DFT results

* a-InGaZnO4 (cooling rate 3 K/ps), In atom (bonded to 4 O and 1 H; to 4 O without the defect; 1.85 Å from the defect) at an O vacancy holding one H (charge -1; as H on metal; the missing O was bonded to 2 Ga and 1 Zn; nearest metals Zn at 1.4 Å, Ga at 1.4 Å, Ga at 2.0 Å, Zn at 3.4 Å and Zn at 3.7 Å): HSE06 on r²SCAN geometries (remark: such values missed their lab check, which had only other elements; a learned potential made the glass; it may ionize in a larger cell; metals trap two of the electrons, and in HSE06 such forms are almost never as stable as charge +1) ¹¹⁵In NMR quadrupolar coupling parameter C_Q 321 MHz
* Ca + Mn system (two neutral atoms in free space), lowest electronic state found, interaction energy divided by the bare nuclear Coulomb repulsion: scalar-relativistic r²SCAN (remark: not checked against measurements) screening function χ at an internuclear separation of 0.5 Å 0.0668, screening function χ at an internuclear separation of 0.6 Å 0.0444, screening function χ at an internuclear separation of 0.7 Å 0.0281, screening function χ at an internuclear separation of 0.8 Å 0.0185, screening function χ at an internuclear separation of 0.9 Å 0.0129, screening function χ at an internuclear separation of 1 Å 0.00901
* pristine freestanding hexagonal SiO2 bilayer with one CH4 molecule on it, translocation transition state: r²SCAN+rVV10 adsorbate harmonic frequency with the sheet frozen (7th highest mode) 1377 1/cm, adsorbate harmonic frequency with the sheet frozen (8th highest mode) 1350 1/cm, adsorbate harmonic frequency with the sheet frozen (9th highest mode) 1326 1/cm, adsorbate harmonic frequency with the sheet frozen (10th highest mode) 525 1/cm, adsorbate harmonic frequency with the sheet frozen (11th highest mode) 473 1/cm, adsorbate harmonic frequency with the sheet frozen (12th highest mode) 388 1/cm
* formation of SiI2OC(CH3)(CHC(CH3)(O))* and I* from SiI3OC(CH3)(CHC(CH3)(O))* on MnP-structured RhSi(011) terminated by Si atoms (axes chosen so that b < a < c): optB88-vdW//rev-vdW-DF2 (remark: the same calculation in rev-vdW-DF2 missed its lab check; a lower, chelated state may have been missed) reaction barrier measured from the adsorbed reactant 0.26 eV